Formula  System  Functional  Remark  Shortest Hf–O bond length [Å]  Maximum bond distance r_max(Hf–O) [Å]  d(Hf–I_ads) [Å]
hydroxylated m-HfO2(-111) with terminal and bridging OH coverages of 2.3 and 2.3 nm⁻²  surface Hf atom (bonded to 6 O, and to I of the adsorbate; 1.8 Å below the adsorbate-free surface's top heavy atom; one of 2 alike) beside reacted SiI4 (split into I3Si (on Hf and O) and I (on Hf)), adsorbate coverage of 0.76 per nm²  r2SCAN+rVV10  other products may be lower  2.07  2.29  3.07